Relaxed structures from a DFT study of a Ga vacancy near the interface of Al2SiO5 on GaN(0001)

They can include metastable forms and reference structures, such as a clean host or a free molecule. Learned potentials proposed many of the starting structures, and made any amorphous part.

A periodic cell (Al30Ga74H4N75O76Si15, charge +1), relaxed in r2SCAN:
274
Lattice="11.4785 0 0 -0.4415 11.47 0 0.5053 -0.5656 23.5528" pbc="T T T"
N 3.594 0.925 0.026
N 7.246 8.61 0.032
N 1.002 10.137 0.035
N 0.475 1.665 0.058
N 2.701 3.963 0.08
N 8.082 5.555 0.07
N 10.291 7.848 0.057
N 9.39 10.876 0.072
Ga 8.466 0.728 0.491
Ga 5.39 1.495 0.491
Ga 7.578 3.735 0.538
Ga 3.642 7.536 0.523
Ga 5.856 9.839 0.546
Ga 10.692 3.005 0.641
Ga 4.511 4.514 0.571
Ga 1.422 5.294 0.621
Ga 9.885 6.006 0.6
Ga 6.706 6.832 0.607
Ga 0.592 8.334 0.649
Ga 2.824 10.556 0.581
Ga 2.249 2.193 0.684
Ga 8.946 9.085 0.709
Ga -0.322 11.381 0.713
N 8.48 0.691 2.477
N 5.403 1.45 2.476
N 7.606 3.741 2.507
N 4.516 4.501 2.544
N 3.624 7.564 2.526
N 5.856 9.889 2.513
N 2.764 10.622 2.548
N 2.301 2.194 2.612
N 10.698 2.981 2.591
N 1.433 5.295 2.575
N 9.836 6.041 2.562
N 6.731 6.815 2.57
N 0.57 8.335 2.586
N 8.959 9.103 2.629
N -0.335 11.38 2.634
Ga 4.954 6.29 3.15
Ga 6.724 0.193 3.159
Ga 3.653 0.927 3.191
Ga 0.537 1.703 3.246
Ga 8.918 2.47 3.166
Ga 5.841 3.233 3.152
Ga 2.757 4 3.186
Ga 11.15 4.768 3.208
Ga 8.055 5.526 3.162
Ga 1.891 7.06 3.22
Ga 10.283 7.817 3.223
Ga 7.164 8.603 3.181
Ga 4.092 9.346 3.158
Ga 1.014 10.116 3.232
Ga 9.36 10.901 3.217
N 6.728 0.197 5.126
N 8.931 2.469 5.127
N 5.841 3.241 5.114
N 2.748 3.996 5.147
N 8.058 5.522 5.119
N 4.955 6.299 5.118
N 7.165 8.614 5.129
N 4.085 9.362 5.12
N 3.64 0.936 5.155
N 0.548 1.699 5.196
N 11.149 4.762 5.159
N 1.874 7.059 5.166
N 10.278 7.83 5.176
N 1 10.12 5.185
N 9.375 10.896 5.166
Ga 6.719 6.815 5.745
Ga 11.585 -0.088 5.825
Ga 8.492 0.696 5.788
Ga 5.398 1.469 5.776
Ga 2.321 2.217 5.812
Ga 10.694 2.979 5.785
Ga 7.603 3.741 5.76
Ga 4.517 4.528 5.783
Ga 1.437 5.273 5.794
Ga 9.819 6.039 5.771
Ga 3.655 7.576 5.786
Ga 0.569 8.34 5.826
Ga 8.931 9.104 5.784
Ga 5.838 9.879 5.771
Ga 2.768 10.62 5.815
N 6.897 6.867 7.623
N 8.509 0.692 7.74
N 5.392 1.469 7.726
N 10.702 2.974 7.738
N 7.608 3.728 7.716
N 4.466 4.367 7.685
N 1.434 5.269 7.746
N 9.843 6.03 7.716
N 3.537 7.686 7.671
N 8.96 9.108 7.741
N 5.837 9.886 7.73
N 11.582 -0.099 7.793
N 2.306 2.197 7.784
N 0.578 8.351 7.785
N 2.759 10.625 7.784
Ga 6.734 0.204 8.348
Ga 8.04 5.523 8.306
Ga 3.655 0.933 8.418
Ga 0.524 1.694 8.4
Ga 8.942 2.475 8.379
Ga 5.839 3.272 8.387
Ga 2.758 4.018 8.421
Ga 11.158 4.748 8.37
Ga 1.922 7.031 8.412
Ga 10.273 7.812 8.363
Ga 7.156 8.588 8.351
Ga 4.1 9.319 8.438
Ga 9.361 10.877 8.428
Ga 1.004 10.133 8.477
N 8.074 5.536 10.228
N 6.713 0.22 10.268
N 8.945 2.491 10.341
N 5.813 3.249 10.322
N 11.167 4.75 10.318
N 1.89 7.045 10.338
N 10.3 7.805 10.299
N 7.144 8.57 10.286
N 3.638 0.908 10.385
N 0.495 1.684 10.36
N 2.73 3.99 10.378
N 4.071 9.297 10.383
N 9.308 10.858 10.403
N 0.979 10.165 10.489
N 4.921 6.231 10.644
Ga 6.719 6.773 10.84
Ga 5.403 1.45 10.949
Ga 2.278 2.188 10.898
Ga 7.592 3.789 10.861
Ga 9.828 6.034 10.862
Ga 5.844 9.877 10.9
Ga 8.438 0.713 10.969
Ga 10.696 3 10.989
Ga 1.431 5.291 10.983
Ga 0.57 8.32 10.95
Ga 8.905 9.02 10.998
Ga 11.484 -0.071 11.058
Ga 4.486 4.457 11.088
Ga 3.611 7.542 11.142
Ga 2.813 10.588 11.124
H 9.032 8.675 12.481
O 6.008 10.345 12.607
O 7.544 3.839 12.709
O 9.789 5.665 12.706
O 6.885 6.465 12.661
O 8.339 1.086 12.836
O 5.444 1.805 12.806
O 2.221 2.061 12.754
O 0.92 8.17 12.755
O 11.076 0.363 12.908
O 11.096 3.148 12.891
O 4.114 4.117 12.949
O 1.189 5.441 12.883
O 3.543 7.142 12.943
O 3.302 10.412 12.887
Al 7.098 2.258 13.418
Al 0.605 1.765 13.527
Al 11.134 4.822 13.504
Al 8.187 5.417 13.512
Al 3.85 2.218 13.621
Al 2.147 6.631 13.835
Al 9.494 0.177 13.889
O 8.127 10.084 14.017
Si 6.438 10.078 14.1
Si 0.534 8.809 14.188
Al 6.324 7.044 14.271
O 1.321 10.191 14.44
Si 2.863 10.771 14.384
Si 4.27 4.727 14.475
O 10.477 8.873 14.49
O 3.448 0.868 14.649
O 8.105 7.024 14.616
O 5.925 8.649 14.628
O 5.566 5.573 14.805
O 8.76 4.468 14.878
Al 8.82 8.629 14.859
O 7.101 2.402 15.086
O 2.956 5.498 15.127
O 1.142 7.531 15.091
O 6.462 -0.278 15.158
O 0.776 1.729 15.201
O 4.085 3.224 15.168
O 11.194 5.236 15.278
O 9.718 0.747 15.468
O 3.544 10.258 15.847
Si 9.76 4.747 16.039
Al 0.086 6.751 16.45
O 8.604 9.21 16.433
Al 1.059 0.822 16.581
Si 6.667 2.439 16.583
Al 5.603 -0.376 16.654
Al 3.623 2.399 16.788
O 5.304 1.518 16.857
O 10.101 3.362 16.868
O 0.749 10.574 16.876
Al 9.491 1.368 17.013
O 1.773 3.506 16.992
Al 2.774 5.042 16.997
O 9.684 6.111 16.956
O 6.601 3.898 17.218
O 2.683 0.972 17.313
O 1.456 6.182 17.432
O 11.143 8.147 17.413
Al 2.648 10.631 17.396
O 7.776 1.612 17.528
Al 11.711 3.238 17.719
O 3.888 6.615 17.698
O 6.703 6.79 17.725
O 4.006 3.889 17.775
Si 8.133 9.702 17.843
O 6.522 10.134 17.759
O 11.303 1.388 17.889
Si 0.379 9.424 17.977
O 9.36 -0.283 18.233
Al 8.423 6.739 18.23
O 2.014 9.057 18.198
O 4.201 10.804 18.218
Si 5.317 6.908 18.523
Al 2.408 7.332 18.451
Al 5.568 4.089 18.601
O 8.426 8.447 18.841
O 11.312 4.11 19.171
Al 5.436 10.073 19.221
O 11.235 10.193 19.218
Al 10.742 0.147 19.258
O 8.813 5.311 19.273
O 4.963 8.308 19.289
Al 7.541 1.725 19.383
O 9.163 2.543 19.452
O 6.206 2.822 19.641
O 5.39 5.593 19.553
Si 9.752 4.093 19.666
O 7.09 0.079 19.957
O 2.076 6.964 20.056
O 10.681 0.899 20.908
O 5.356 10.026 21.085
O 1.751 -0.37 21.296
O 7.665 1.963 21.346
O 1.417 2.564 21.3
O 10.115 3.818 21.295
O 2.335 4.721 21.302
O 9.398 7.297 21.291
O 6.364 7.494 21.341
O 8.05 9.863 21.339
O 4.612 2.596 21.414
O 0.24 8.647 21.447
O 2.936 9.045 21.358
Al 9.437 2.141 21.535
Si 6.241 2.925 21.509
O 6.695 4.471 21.504
Al 5.676 5.873 21.486
O 0.293 6.022 21.468
Si 2.423 6.348 21.496
O 4.058 6.675 21.507
Al 4.614 8.435 21.512
Si 6.761 10.808 21.474
Al 0.463 4.228 21.555
Al 7.942 8.143 21.675
Al 0.833 0.988 21.753
Al 3.053 3.197 21.784
Si 1.526 9.593 21.809
Si 10.883 7.314 21.851
H 4.05 0.363 22.558
H 8.556 5.002 22.602
H 9.901 10.236 22.605
N 7.185 -0.339 23.251
N 9.472 1.935 23.43
N 6.319 2.692 23.417
N 2.32 6.521 23.369
N 11.698 4.168 23.506
N 5.482 5.716 23.53
N 4.636 8.738 23.488

A periodic cell (Al30Ga74H4N75O76Si15, charge +2, net moment 1 μB), relaxed in r2SCAN:
274
Lattice="11.4785 0 0 -0.4415 11.47 0 0.5053 -0.5656 23.5528" pbc="T T T"
N 3.59 0.933 0.026
N 7.242 8.617 0.031
N 0.999 10.14 0.031
N 0.476 1.668 0.06
N 2.696 3.969 0.076
N 8.082 5.555 0.07
N 10.284 7.849 0.058
N 9.389 10.874 0.076
Ga 8.463 0.724 0.483
Ga 5.388 1.496 0.482
Ga 7.578 3.734 0.527
Ga 4.507 4.515 0.548
Ga 3.627 7.552 0.487
Ga 5.85 9.84 0.541
Ga 10.694 3.009 0.632
Ga 1.418 5.301 0.61
Ga 9.886 6.007 0.59
Ga 6.708 6.837 0.587
Ga 0.586 8.339 0.64
Ga 2.82 10.562 0.569
Ga 2.248 2.199 0.678
Ga 8.941 9.084 0.708
Ga -0.323 11.382 0.707
N 8.476 0.684 2.475
N 5.402 1.449 2.478
N 7.611 3.736 2.508
N 4.513 4.497 2.536
N 3.587 7.594 2.478
N 5.848 9.885 2.525
N 2.756 10.632 2.542
N 2.3 2.202 2.617
N 10.701 2.982 2.588
N 1.431 5.298 2.579
N 9.832 6.039 2.566
N 6.735 6.816 2.563
N 0.557 8.34 2.579
N 8.947 9.1 2.639
N -0.34 11.382 2.634
Ga 4.918 6.326 3.038
Ga 8.927 2.458 3.146
Ga 5.846 3.231 3.12
Ga 8.054 5.52 3.138
Ga 6.721 0.192 3.152
Ga 3.649 0.927 3.18
Ga 0.537 1.701 3.233
Ga 2.752 4.005 3.163
Ga 11.148 4.767 3.199
Ga 1.881 7.074 3.212
Ga 10.28 7.818 3.213
Ga 7.156 8.601 3.17
Ga 4.071 9.35 3.151
Ga 1.011 10.116 3.222
Ga 9.358 10.899 3.206
N 4.884 6.366 4.972
N 6.727 0.197 5.133
N 8.957 2.439 5.114
N 5.855 3.252 5.117
N 8.04 5.51 5.137
N 4.068 9.371 5.119
N 3.64 0.943 5.155
N 0.562 1.696 5.195
N 2.771 4.011 5.184
N 11.145 4.757 5.163
N 1.856 7.068 5.16
N 10.267 7.825 5.175
N 7.144 8.581 5.183
N 0.997 10.118 5.181
N 9.373 10.877 5.165
Ga 4.546 4.607 5.571
Ga 6.631 6.776 5.562
Ga 7.646 3.694 5.738
Ga 9.814 6.039 5.747
Ga 11.587 -0.096 5.804
Ga 8.498 0.675 5.779
Ga 5.393 1.475 5.752
Ga 2.332 2.217 5.787
Ga 10.709 2.969 5.774
Ga 1.432 5.294 5.769
Ga 3.623 7.596 5.816
Ga 0.56 8.341 5.827
Ga 8.929 9.088 5.761
Ga 5.808 9.881 5.752
Ga 2.761 10.624 5.816
N 5.446 4.976 7.423
N 6.315 5.865 7.411
N 8.517 0.637 7.743
N 5.373 1.536 7.718
N 10.746 2.962 7.739
N 7.739 3.588 7.713
N 1.418 5.297 7.737
N 9.783 6.037 7.707
N 3.611 7.602 7.704
N 8.926 9.069 7.734
N 5.793 9.913 7.723
N 11.583 -0.11 7.784
N 2.336 2.219 7.781
N 0.545 8.346 7.789
N 2.756 10.645 7.789
Ga 6.709 0.256 8.338
Ga 8.1 5.363 8.33
Ga 3.658 0.923 8.431
Ga 0.528 1.658 8.402
Ga 9.027 2.382 8.403
Ga 5.975 3.234 8.401
Ga 11.11 4.763 8.36
Ga 1.954 7.084 8.394
Ga 10.274 7.807 8.375
Ga 4.042 9.271 8.421
Ga 9.391 10.864 8.433
Ga 2.419 3.942 8.529
Ga 7.2 8.923 8.45
Ga 1.01 10.121 8.466
N 8.062 5.529 10.219
N 6.703 0.226 10.258
N 5.808 3.271 10.312
N 11.16 4.749 10.31
N 1.876 7.055 10.334
N 10.281 7.806 10.306
N 7.118 8.564 10.279
N 3.639 0.914 10.395
N 0.5 1.681 10.361
N 8.957 2.467 10.359
N 2.715 3.999 10.394
N 4.045 9.299 10.383
N 9.303 10.835 10.413
N 0.97 10.171 10.486
N 4.906 6.259 10.667
Ga 2.276 2.163 10.93
Ga 7.609 3.772 10.887
Ga 9.827 6.037 10.873
Ga 6.726 6.768 10.865
Ga 0.56 8.328 10.947
Ga 5.786 9.891 10.917
Ga 8.431 0.69 10.997
Ga 5.399 1.453 10.96
Ga 10.703 2.996 11.009
Ga 1.402 5.335 11.018
Ga 8.91 9.007 11.032
Ga 11.483 -0.077 11.076
Ga 4.483 4.461 11.108
Ga 2.796 10.586 11.135
Ga 3.57 7.569 11.17
H 8.907 8.606 12.497
O 6.067 10.374 12.593
O 7.549 3.834 12.717
O 9.781 5.665 12.7
O 6.87 6.44 12.657
O 0.91 8.177 12.743
O 8.348 1.081 12.85
O 5.453 1.82 12.801
O 2.221 2.078 12.77
O 11.079 0.368 12.913
O 11.098 3.15 12.894
O 4.119 4.127 12.944
O 1.168 5.44 12.899
O 3.531 7.109 12.945
O 3.327 10.399 12.884
Al 7.109 2.253 13.435
Al 0.604 1.769 13.548
Al 11.11 4.819 13.534
Al 8.188 5.431 13.534
Al 3.858 2.215 13.637
Al 9.502 0.174 13.916
Al 2.15 6.618 13.861
O 8.14 10.084 14.034
Si 6.454 10.085 14.101
Si 0.534 8.81 14.181
Al 6.333 7.047 14.274
O 1.329 10.189 14.423
Si 2.874 10.759 14.383
Si 4.277 4.731 14.482
O 10.473 8.877 14.466
O 3.456 0.856 14.635
O 8.107 7.02 14.628
O 5.918 8.655 14.591
O 5.576 5.572 14.805
O 8.821 4.456 14.856
Al 8.828 8.62 14.881
O 6.463 -0.27 15.149
O 7.109 2.421 15.095
O 2.961 5.495 15.135
O 1.141 7.536 15.086
O 0.792 1.746 15.214
O 4.09 3.224 15.163
O 11.213 5.243 15.297
O 9.732 0.768 15.481
O 3.553 10.254 15.844
Si 9.777 4.751 16.058
O 8.617 9.22 16.444
Al 0.092 6.759 16.459
Al 1.068 0.839 16.598
Si 6.678 2.449 16.594
Al 5.615 -0.369 16.655
Al 3.635 2.411 16.807
O 5.313 1.529 16.855
O 10.115 3.376 16.895
O 0.756 10.587 16.868
Al 9.501 1.369 17.037
O 1.781 3.515 17.022
Al 2.782 5.053 17.019
O 9.684 6.121 16.959
O 6.62 3.909 17.224
O 2.697 0.98 17.312
O 1.461 6.194 17.437
O 11.145 8.164 17.399
Al 2.656 10.637 17.393
O 7.781 1.614 17.532
O 3.889 6.62 17.702
O 6.703 6.802 17.724
Al 0.243 3.247 17.756
O 4.026 3.903 17.773
O 6.527 10.142 17.754
O 11.314 1.396 17.906
Si 8.138 9.709 17.852
Si 0.384 9.435 17.969
O 9.367 -0.274 18.24
Al 8.421 6.748 18.239
O 2.019 9.067 18.191
O 4.209 10.815 18.212
Si 5.32 6.918 18.527
Al 2.413 7.346 18.456
Al 5.585 4.103 18.606
O 8.424 8.455 18.852
O 11.319 4.113 19.213
Al 5.44 10.083 19.219
O 11.243 10.196 19.215
Al 10.749 0.147 19.271
O 8.812 5.314 19.273
O 4.959 8.319 19.288
Al 7.543 1.727 19.386
O 9.165 2.545 19.453
O 6.209 2.825 19.641
O 5.395 5.604 19.556
Si 9.744 4.097 19.68
O 7.093 0.08 19.952
O 2.065 6.973 20.055
O 10.68 0.9 20.916
O 5.354 10.037 21.082
O 1.747 -0.367 21.294
O 7.662 1.961 21.347
O 1.415 2.567 21.296
O 10.096 3.82 21.309
O 2.33 4.726 21.292
O 9.389 7.301 21.292
O 6.359 7.502 21.34
O 8.052 9.874 21.343
O 4.613 2.608 21.415
O 0.232 8.651 21.448
O 2.932 9.052 21.351
Al 9.434 2.138 21.538
Si 6.242 2.932 21.503
Al 0.456 4.231 21.531
O 6.699 4.476 21.504
Al 5.677 5.879 21.491
O 0.278 6.023 21.463
Si 2.421 6.352 21.488
O 4.055 6.682 21.506
Al 4.612 8.444 21.499
Si 6.76 10.815 21.472
Al 7.937 8.152 21.67
Al 0.834 0.992 21.754
Al 3.048 3.204 21.776
Si 10.875 7.317 21.846
Si 1.522 9.595 21.802
H 4.046 0.374 22.557
H 8.559 4.997 22.601
H 9.9 10.23 22.61
N 7.183 -0.338 23.254
N 9.471 1.932 23.435
N 6.32 2.692 23.417
N 2.309 6.525 23.357
N 11.697 4.171 23.5
N 5.478 5.723 23.533
N 4.635 8.752 23.475

A periodic cell (Al30Ga74H4N75O76Si15, charge +2, net moment 1 μB), relaxed in r2SCAN:
274
Lattice="11.4785 0 0 -0.4415 11.47 0 0.5053 -0.5656 23.5528" pbc="T T T"
N 4.999 6.287 0.006
N 3.61 0.929 0.062
N 0.495 1.67 0.069
N 2.725 3.969 0.115
N 8.103 5.56 0.088
N 10.312 7.856 0.085
N 7.26 8.62 0.056
N 1.022 10.143 0.058
N 9.407 10.883 0.088
Ga 8.477 0.733 0.491
Ga 5.407 1.502 0.514
Ga 3.668 7.54 0.547
Ga 10.706 3.004 0.648
Ga 7.595 3.74 0.551
Ga 4.535 4.525 0.6
Ga 9.904 6.014 0.615
Ga 6.727 6.839 0.622
Ga 5.871 9.844 0.572
Ga 2.845 10.557 0.604
Ga 2.266 2.199 0.708
Ga 1.449 5.301 0.654
Ga 0.616 8.339 0.671
Ga 8.962 9.092 0.723
Ga -0.304 11.387 0.721
N 8.489 0.697 2.486
N 5.417 1.462 2.513
N 7.616 3.753 2.537
N 2.323 2.205 2.646
N 10.712 2.981 2.603
N 4.539 4.521 2.594
N 1.462 5.299 2.62
N 9.858 6.048 2.581
N 6.764 6.824 2.591
N 3.659 7.559 2.574
N 0.607 8.335 2.615
N 8.98 9.112 2.65
N 5.869 9.886 2.561
N 2.792 10.618 2.585
N -0.313 11.387 2.646
Ga 6.737 0.199 3.174
Ga 3.668 0.927 3.212
Ga 8.93 2.475 3.167
Ga 5.852 3.245 3.179
Ga 2.786 4.005 3.218
Ga 11.168 4.767 3.206
Ga 8.078 5.539 3.173
Ga 5.007 6.305 3.18
Ga 10.311 7.826 3.221
Ga 7.192 8.602 3.202
Ga 4.105 9.334 3.197
Ga 1.033 10.125 3.242
Ga 9.378 10.916 3.214
Ga 0.553 1.709 3.254
Ga 1.926 7.065 3.254
N 8.93 2.477 5.133
N 8.094 5.538 5.145
N 6.725 0.202 5.152
N 3.651 0.925 5.187
N 0.567 1.712 5.211
N 5.828 3.27 5.179
N 2.798 4.008 5.216
N 11.173 4.757 5.158
N 5.066 6.32 5.196
N 1.935 7.055 5.236
N 10.318 7.843 5.175
N 7.202 8.615 5.173
N 4.09 9.311 5.208
N 1.019 10.132 5.199
N 9.393 10.923 5.167
Ga 9.868 6.05 5.75
Ga 0.123 -0.076 5.828
Ga 8.497 0.704 5.786
Ga 5.399 1.48 5.792
Ga 2.337 2.211 5.825
Ga 10.696 2.979 5.777
Ga 7.615 3.754 5.75
Ga 4.542 4.589 5.789
Ga 1.442 5.262 5.798
Ga 3.719 7.508 5.82
Ga 0.602 8.352 5.817
Ga 8.982 9.131 5.761
Ga 5.853 9.879 5.771
Ga 2.782 10.609 5.836
Ga 6.829 6.834 5.852
N 8.48 0.712 7.74
N 10.667 2.969 7.73
N 7.56 3.812 7.705
N 1.383 5.248 7.744
N 9.841 6.066 7.693
N 8.969 9.126 7.716
N 5.833 9.839 7.728
N 11.585 -0.095 7.8
N 5.359 1.547 7.751
N 2.321 2.208 7.808
N 0.623 8.357 7.777
N 2.796 10.552 7.814
N 4.428 4.846 7.931
N 3.778 7.234 7.939
Ga 8.004 5.661 8.177
Ga 7.202 8.541 8.247
Ga 6.705 0.222 8.333
Ga 10.295 7.848 8.326
Ga 3.646 0.906 8.441
Ga 0.5 1.7 8.403
Ga 8.902 2.507 8.372
Ga 5.82 3.34 8.409
Ga 11.094 4.743 8.353
Ga 1.807 6.985 8.426
Ga 9.347 10.897 8.421
Ga 2.642 4.005 8.461
Ga 4.13 9.271 8.471
Ga 1.005 10.141 8.491
N 4.513 6.148 8.554
N 4.759 6.218 9.973
N 7.997 5.565 10.111
N 6.669 0.229 10.246
N 7.083 8.553 10.18
N 8.889 2.502 10.328
N 5.758 3.285 10.327
N 11.096 4.747 10.285
N 1.798 7.018 10.328
N 10.265 7.838 10.256
N 3.607 0.902 10.409
N 0.448 1.69 10.359
N 2.641 3.998 10.401
N 4.04 9.272 10.393
N 9.264 10.857 10.397
N 0.953 10.172 10.498
Ga 6.651 6.78 10.712
Ga 7.557 3.82 10.828
Ga 9.771 6.061 10.765
Ga 2.226 2.173 10.912
Ga 0.517 8.332 10.945
Ga 5.824 9.88 10.867
Ga 8.396 0.715 10.965
Ga 5.375 1.459 10.957
Ga 10.642 3.008 10.997
Ga 4.4 4.46 11.035
Ga 1.313 5.28 11.046
Ga 3.519 7.526 11.038
Ga 8.853 9.012 10.956
Ga 11.443 -0.066 11.061
Ga 2.781 10.579 11.155
H 8.849 8.603 12.423
O 6.65 6.388 12.491
O 9.7 5.739 12.576
O 6.061 10.366 12.554
O 7.512 3.853 12.679
O 3.548 6.897 12.745
O 0.988 8.181 12.721
O 8.319 1.089 12.829
O 5.44 1.809 12.806
O 2.183 2.076 12.76
O 11.05 0.367 12.902
O 11.037 3.163 12.878
O 4.114 4.126 12.889
O 1.022 5.445 12.917
O 3.311 10.338 12.897
Al 7.094 2.269 13.421
Al 8.132 5.445 13.416
Al 0.556 1.794 13.532
Al 3.828 2.209 13.604
Al 10.898 4.832 13.576
Al 2.135 6.592 13.751
Al 9.468 0.161 13.879
O 8.132 10.049 14.002
Al 6.236 7.039 14.127
Si 6.438 10.066 14.062
Si 0.554 8.812 14.15
Si 4.264 4.725 14.428
O 10.487 8.731 14.433
O 1.276 10.23 14.4
Si 2.847 10.756 14.378
O 8.014 6.996 14.453
O 5.855 8.64 14.521
O 3.442 0.852 14.611
O 9.116 4.487 14.607
O 5.573 5.555 14.753
Al 8.81 8.557 14.825
O 1.279 7.592 15.044
O 6.462 -0.291 15.126
O 7.167 2.486 15.087
O 4.076 3.225 15.121
O 2.962 5.51 15.079
O 0.759 1.744 15.202
O 11.233 5.367 15.37
O 9.707 0.725 15.452
O 3.526 10.248 15.835
Si 9.765 4.796 16.037
Al 0.28 6.812 16.368
O 8.573 9.153 16.393
Al 5.613 -0.378 16.637
Al 1.053 0.816 16.57
Si 6.688 2.451 16.581
O 5.317 1.527 16.808
Al 3.621 2.41 16.771
O 10.095 3.38 16.809
O 9.394 6.078 16.91
O 0.748 10.566 16.865
Al 9.489 1.321 17.006
O 1.794 3.521 16.977
Al 2.81 5.054 16.997
O 6.63 3.904 17.231
O 2.686 0.972 17.283
O 11.151 8.122 17.334
O 1.512 6.203 17.445
Al 2.647 10.63 17.393
O 7.781 1.605 17.526
Al 11.702 3.25 17.664
O 4.038 3.894 17.747
O 3.899 6.612 17.712
O 6.518 10.123 17.738
O 6.661 6.789 17.754
Si 8.128 9.668 17.809
O 11.289 1.385 17.867
Si 0.37 9.398 17.949
O 9.371 -0.312 18.19
O 2.007 9.049 18.19
O 4.208 10.809 18.201
Al 8.364 6.708 18.255
Al 2.445 7.343 18.492
Al 5.586 4.099 18.61
Si 5.3 6.908 18.566
O 8.416 8.436 18.83
O 11.296 4.126 19.108
Al 10.739 0.119 19.249
Al 5.442 10.079 19.22
O 11.215 10.15 19.194
O 8.809 5.322 19.338
O 4.933 8.316 19.318
Al 7.541 1.73 19.389
O 9.159 2.55 19.472
O 6.204 2.821 19.649
O 5.371 5.586 19.587
Si 9.766 4.103 19.669
O 7.108 0.073 19.948
O 2.092 6.964 20.087
O 10.692 0.888 20.897
O 5.368 10.037 21.093
O 1.753 -0.373 21.301
O 1.432 2.572 21.327
O 10.164 3.807 21.292
O 2.356 4.725 21.342
O 9.414 7.313 21.323
O 7.665 1.95 21.361
O 4.626 2.581 21.445
O 6.379 7.497 21.354
O 2.954 9.055 21.381
O 8.063 9.874 21.357
Al 9.448 2.141 21.522
Si 6.251 2.924 21.528
O 6.706 4.467 21.524
Al 5.691 5.874 21.52
O 0.309 6.023 21.5
Si 2.445 6.352 21.527
O 4.075 6.685 21.544
Al 4.631 8.443 21.526
O 0.259 8.649 21.469
Si 6.773 10.818 21.48
Al 0.487 4.232 21.605
Al 7.953 8.152 21.694
Al 0.842 0.991 21.756
Al 3.072 3.197 21.814
Si 1.543 9.597 21.827
Si 10.9 7.32 21.874
H 4.067 0.368 22.594
H 8.573 5.007 22.619
H 9.918 10.238 22.621
N 7.195 -0.337 23.27
N 9.487 1.941 23.432
N 6.336 2.696 23.448
N 2.343 6.523 23.406
N 11.722 4.174 23.545
N 4.655 8.743 23.516
